Simulation summary

SOGGA gives WOCl4 (I4) (+1% biaxial strain in the (001) plane) a calculated energy band gap of 1.9 eV.

DFT-PBEsol gives orthorhombic NiPdCu8In2 (Immm) a cell volume per atom of 13 Å^3/atom.

DFT-r2SCAN gives rhombohedral CsK3H4S4 (R3m) a harmonic average of the effective mass of holes over crystal directions of 1.110 m0, a maximum zone-centre phonon frequency ω_max of the modelled cell of 2657 cm-1 and a mixing enthalpy with respect to R3m KHS and R3m CsHS of 23.44 meV atom⁻¹.

DFT-HSE06 predicts that orthorhombic Ga3AlAs2Sb2 (Pmm2) (at the lattice parameters of Ga3AlP2Sb2) (remark: without LO-TO splitting) has a highest-frequency Γ mode without LO–TO splitting of 380 cm-1.

DFT-r2SCAN gives tetragonal SnSi5 (I-4m2) (uniaxial [110] strain of +2.4%) an average transverse strain of -0.638 %.

DFT-r2SCAN gives monoclinic Zr2CoNi (P21/m) (under 4 GPa pressure) a lowest optical phonon frequency at Γ (imaginary shown as negative) of 94.98 cm-1.

DFT-HSE06 gives tetragonal KNaLiVSe4 (I-4) a cell volume per atom of 28 Å^3/atom.

DFT-PBEsol predicts that tetragonal MgGeAs2 (I-42d) has a cell volume per atom of 25 Å^3/atom.

DFT-HSE06 gives rhombohedral CuAuO2 (R-3m) an electronic DOS in a window of about ±0.2 eV centered on the Fermi energy of 0.314 states/eV per atom and a mean Fermi velocity ⟨vF⟩ of 4.771 10⁵ m/s.

r2SCAN+SOC gives rhombohedral In2Al5As4Bi3 (R3m) a cell volume per atom of 28 Å^3/atom.

DFT-HSE06 gives AgLaCuGa2 (I-4m2) a calculated energy band gap of 0.0 eV.

DFT-HSE06 predicts that orthorhombic CaAg2 (Imma) (-3% (010) biaxial strain) has a calculated energy band gap of 0.0 eV.

DFT-r2SCAN predicts that orthorhombic SbAlNP (P2221) has a cell volume per atom of 18 Å^3/atom.

optB88-vdW gives trigonal TiSn3S6Te2 (P3m1) (uniaxial [11-20] strain of -4.5%) an electronic DOS in a window of about ±0.4 eV centered on the Fermi energy of 0.331 states/eV per atom, an energy relative to the unstrained structure of 10.79 meV atom⁻¹ and a uniaxial stress (tension positive) of -3.086 GPa.

DFT-HSE06 gives orthorhombic Cu2GeSTe2 (Imm2) (uniaxial [001] strain of +1.5%) a cell volume per atom of 24 Å^3/atom.

DFT (LDA) predicts that α-O (C2/m) (under 4.5 GPa pressure) has a cell volume per atom of 12 Å^3/atom.